Calculated properties

rhombohedral zinc silicon nitride (ZnSiN$_{2}$) in R3m, neutral Zn vacancy defect (VZn), cell size N$_{atoms}$ = 28
functional: HSE06
calculated energy gap between occupied and unoccupied states: 1.111 eV
maximum spin magnetic moment on a single atom: 0.398 μB

orthorhombic ordered Cd$_{0.5}$Hg$_{0.5}$Se in Pmn2$_{1}$
functional: revPBE
calculated energy gap between occupied and unoccupied states: 0.000 eV

cubic carbon (C) in Fd$\bar{3}$m, neutral interstitial H (H$_\text{i}$), cell size N$_{atoms}$ = 32
functional: PBE0
calculated energy gap between occupied and unoccupied states: 2.295 eV
total magnetic moment per cell: 1 μB
maximum spin magnetic moment on a single atom: 0.136 μB

ZnGeN2 in R3m, Ag substituting for Zn, 14.3% Ag
functional: PBE
calculated energy gap between occupied and unoccupied states: 0.000 eV

zinc-blende indium arsenide in F$\bar{4}$3m
functional: PBEsol+D3(BJ)
calculated energy gap between occupied and unoccupied states: 0.000 eV

trigonal Sn$_{3}$GeS$_{4}$Se$_{4}$ in P$\bar{3}$m1, neutral interstitial Kr (Kr$_\text{i}$), cell size N$_{atoms}$ = 36
functional: rev-vdW-DF2
calculated energy gap between occupied and unoccupied states: 0.173 eV

rhombohedral ordered Ge$_{0.1}$Si$_{0.9}$ in R3m, neutral Si vacancy defect (VSi) (site 5 of 9), cell size N$_{atoms}$ = 40
functional: PBEsol
calculated energy gap between occupied and unoccupied states: 0.000 eV

triclinic Ga$_{3}$P$_{2}$As in P1, neutral P vacancy defect (VP) (site 1 of 4), cell size N$_{atoms}$ = 24
functional: r2SCAN
calculated energy gap between occupied and unoccupied states: 0.000 eV

nevskite (BiSe) in P-3m1, neutral C interstitial, 36-atom cell
functional: HSE06
remark: doubtful: the step to a band edge, which was taken from another method's bands, may not hold here
calculated energy gap between occupied and unoccupied states: 0.000 eV

trigonal lanthanum oxide (La$_{2}$O$_{3}$) in P$\bar{3}$m1, N substitutional on O (NO) (6-fold site), -1% biaxial strain in the (0001) plane, 1/18 doping
functional: PBE0@PBE
calculated energy gap between occupied and unoccupied states: 2.591 eV
total magnetic moment per cell: 1 μB
maximum spin magnetic moment on a single atom: 0.271 μB

W$_{2}$MoS$_{6}$, neutral Mo antisite on the S site (MoS) (next to 2 Mo and 1 W) in a sheet, cell size N$_{atoms}$ = 27
functional: PBEsol0
calculated energy gap between occupied and unoccupied states: 2.179 eV
total magnetic moment per cell: 2 μB
maximum spin magnetic moment on a single atom: 1.665 μB

monoclinic ordered MoSe$_{0.75}$Te$_{1.25}$ in Cm, neutral Te vacancy defect (VTe) (site 3 of 5), cell size N$_{atoms}$ = 24
functional: LDA
calculated energy gap between occupied and unoccupied states: 0.101 eV